Simulation summary

1. ThHfO4 [I4_1/a]: HSE06 hybrid DFT calculated direct band gap 6.65 eV, calculated Eg (with SOC) 6.48 eV
2. Mg3Ga6As8 [P-42m]: r2SCAN meta-GGA calculated direct band gap 0.44 eV
3. LiAsTeO6 [P-31c]: HSE06 hybrid DFT calculated direct band gap 4.93 eV, calculated Eg (with SOC) 4.72 eV
4. Sn3O2F2 [Pbcn]: HSE06 hybrid DFT calculated direct band gap 1.30 eV, calculated Eg (with SOC) 1.30 eV
5. Ba4Zn4Ge19 [R3]: HSE06 hybrid DFT calculated direct band gap 0.62 eV, calculated Eg (with SOC) 0.53 eV
6. lanthanum dysprosium oxide [Pnma]: DFT (PBEsol) (remark: 4f levels left out) calculated direct band gap 4.38 eV
7. TlScW2O8 [P-3m1]: HSE06 hybrid DFT calculated direct band gap 5.28 eV, calculated Eg (with SOC) 5.15 eV
8. Ga16As15I [P3m1]: r2SCANh calculated direct band gap 1.50 eV, density 5.28 g/cm^3, decomposition energy ΔEd (compound minus competing phases) 83 meV per atom
9. indium monoiodide [Pnma]: HSE06+D3 calculated direct band gap 1.69 eV, calculated Eg (with SOC) 1.48 eV, density 5.84 g/cm^3 [experiment: InI (orthorhombic, Cmcm): density = 5.31 g/cm³ (298 K)]
10. CuMgInTe3 [Cm]: r2SCAN+rVV10 calculated direct band gap 0.86 eV
11. Ge2SiN4 [Imma]: r2SCAN meta-GGA calculated direct band gap 2.89 eV
12. BaGe [P21/c]: HSE06 hybrid DFT calculated direct band gap 0.59 eV, calculated Eg (with SOC) 0.48 eV
13. Li2MgHfO4 [P-4m2]: HSE06 hybrid DFT calculated direct band gap 5.58 eV
14. LiZn2GaS4 [Pmn2_1]: HSE06 hybrid DFT calculated direct band gap 3.86 eV
15. CsZr2I5 [P-1]: HSE06 hybrid DFT calculated direct band gap 0.90 eV
16. Ba4Zn3GeF16 [P1]: HSE06 hybrid DFT calculated direct band gap 5.93 eV
17. K7LiPb8O12 [R3]: HSE06 hybrid DFT calculated direct band gap 2.64 eV
18. ecandrewsite (zinc metatitanate): HSE06 hybrid DFT calculated direct band gap 4.79 eV [experiment: band gap = 3.1 eV]
19. Be2GaPN4 [Pc]: HSE06 hybrid DFT calculated direct band gap 6.61 eV
20. Ag2CuAsO4 [P1]: HSE06 hybrid DFT calculated direct band gap 1.70 eV, calculated Eg (with SOC) 1.07 eV
21. LaMg2PN4 [P3_121]: r2SCAN meta-GGA calculated direct band gap 3.17 eV, calculated Eg (with SOC) 2.97 eV
22. barium metavanadate [C222]: HSE06 hybrid DFT calculated direct band gap 4.57 eV, density 3.89 g/cm^3, decomposition energy ΔEd (compound minus competing phases) -13 meV per atom
23. LiZn2F5 [Cmcm]: HSE06 hybrid DFT calculated direct band gap 6.92 eV
24. Ag2BeSiSe2S2 [Pc]: HSE06 hybrid DFT calculated direct band gap 3.08 eV